DFT results

monoclinic Ga2CuLiSe2S2 (C2, no. 5), biaxial ε_∥ = -2.4%, (010) plane by DD-RSH-CAM => calculated energy gap 3.10 eV